{"formula": "Ga2Al4P3As3", "sg": "Pm", "case": "neutral Al vacancy (site 2 of 4), 24-atom cell, from the pure elements", "xc": "LDA", "E_form [eV]": 4.03}
{"formula": "In₃Ga₂Al₃As₈", "sg": "Cm", "case": "neutral Al vacancy defect (site 3 of 3), 48-atom cell, from the pure elements", "xc": "r²SCAN", "remark": "doubtful", "E_form [eV]": 3.63}
{"formula": "RuCu₂O₅", "sg": "C2/m", "case": "neutral O vacancy defect (4-fold site), 32-atom cell, from the pure elements", "xc": "HSE", "remark": "doubtful: it includes the strain energy of another functional's geometry", "E_form [eV]": 1.54}
{"formula": "WMn₂Ga", "sg": "Fm-3m", "case": "neutral Mn vacancy defect, 32-atom cell, from the pure elements", "xc": "PET-OMat-S (machine-learned potential)", "E_form [eV]": 1.47}
{"formula": "Ti₂PdSi₂", "sg": "P4/mbm", "case": "neutral Pd vacancy defect, 30-atom cell, from the pure elements", "xc": "GGA-PBEsol", "E_form [eV]": 3.22}
{"formula": "AuCu3", "sg": "Pmmm", "case": "neutral Au-on-Cu antisite (next to 4 Au and 8 Cu), 32-atom cell, Au-rich", "xc": "HSE", "remark": "doubtful: it includes the strain energy of another functional's geometry", "E_form [eV]": 0.23}
{"formula": "La₂Pd₄Sb₃As", "sg": "P-4m2", "case": "neutral Pd-on-Sb antisite defect (5-fold site), 30-atom cell, from the pure elements", "xc": "GGA-PBEsol", "E_form [eV]": 2.39}
{"formula": "NbW₃Se₅Te₃", "sg": "Cm", "case": "neutral Se vacancy defect (site 1 of 5), 24-atom cell, from the pure elements", "xc": "r2SCAN+rVV10", "E_form [eV]": 3.50}
{"formula": "Ti₅Cu₃Al₂", "sg": "P3m1", "case": "neutral Cu vacancy defect (site 3 of 3), 40-atom cell, from the pure elements", "xc": "HSE", "remark": "doubtful: it includes the strain energy of another functional's geometry", "E_form [eV]": 1.26}
{"formula": "TaPt3Se8", "sg": "P-3m1", "case": "neutral Pt vacancy (site 1 of 2), 36-atom cell, from the pure elements", "xc": "PET-MAD-S 1.6 (machine-learned potential)", "remark": "doubtful: it includes the strain energy of another functional's geometry", "E_form [eV]": 3.78}
{"formula": "TaNbCo₃Al₃", "sg": "P4mm", "case": "neutral Al vacancy defect (12-fold site), 32-atom cell, from the pure elements", "xc": "r²SCAN", "E_form [eV]": 2.35}
{"formula": "MoIr₄Cu₃Al₄", "sg": "C2", "case": "neutral Al vacancy defect (next to 5 Al, 5 Cu and 2 Ir), 36-atom cell, from the pure elements", "xc": "HSE", "remark": "doubtful: it includes the strain energy of another functional's geometry", "E_form [eV]": 1.97}
{"formula": "ZrSnPt3Se10", "sg": "P3m1", "case": "neutral Se vacancy (site 5 of 10), 45-atom cell, from the pure elements", "xc": "r2SCAN+D3(BJ)-ATM", "E_form [eV]": 1.53}
{"formula": "AuSnSb", "sg": "P3m1", "case": "neutral Sn-on-Sb antisite defect, 27-atom cell, from the pure elements", "xc": "PET-OMat-S (machine-learned potential)", "E_form [eV]": -0.08}
{"formula": "Ga₂AlN₃", "sg": "P31m", "case": "neutral Al interstitial, 36-atom cell, from the pure elements", "xc": "r²SCAN", "E_form [eV]": 8.71}
{"formula": "InGa₂AlAs₄", "sg": "Pmm2", "case": "neutral Ga vacancy defect (site 1 of 2), 32-atom cell, from the pure elements", "xc": "r²SCAN", "E_form [eV]": 3.81}
{"formula": "Mg5In2Ga", "sg": "C2/m", "case": "neutral Ga vacancy, 32-atom cell, from the pure elements", "xc": "LDA", "remark": "doubtful: it includes the strain energy of another functional's geometry", "E_form [eV]": 1.24}
{"formula": "Sr₂ScRuO₆", "sg": "R-3", "case": "neutral Ru-on-Sr antisite defect, 30-atom cell, from the pure elements", "xc": "r²SCAN", "remark": "not the ground state; doubtful", "E_form [eV]": 7.59}
{"formula": "LaSc₃Al₈", "sg": "Cm", "case": "neutral La-on-Sc antisite defect (next to 12 Al and 4 Sc), 36-atom cell, from the pure elements", "xc": "GGA-PBEsol", "E_form [eV]": 0.35}
{"formula": "Ca2LaTaN4", "sg": "Pmn21", "case": "neutral N vacancy (site 2 of 3), 32-atom cell, from the pure elements", "xc": "r²SCAN", "E_form [eV]": 3.94}
{"formula": "rubidium tin trichloride", "sg": "R-3", "case": "neutral Rb vacancy defect, 30-atom cell, from the pure elements", "xc": "r2SCAN+D3(BJ)-ATM", "remark": "doubtful: it includes the strain energy of another functional's geometry", "E_form [eV]": 4.48}
{"formula": "C15 ScAl₂", "sg": "Fd-3m", "case": "neutral Sc vacancy defect, 24-atom cell, Sc-rich", "xc": "MACE-MPA-0 (machine-learned potential)", "E_form [eV]": 2.51}
{"formula": "Fr₂ZnTe₂", "sg": "C2/c", "case": "neutral Te vacancy defect, 30-atom cell, from the pure elements", "xc": "LDA", "remark": "doubtful: it includes the strain energy of another functional's geometry", "E_form [eV]": 2.94}
{"formula": "Ba3Ti2PbO9", "sg": "Amm2", "case": "neutral Ba vacancy (site 2 of 2), 30-atom cell, from the pure elements", "xc": "r²SCAN", "E_form [eV]": 10.17}